Calculated properties

r²SCAN run on A15 Nb3Ir, T = 600 K finished: median free path (heat carriers) = 28 nm, median speed (heat carriers) = 2.6 km/s, median lifetime (heat carriers) = 12 ps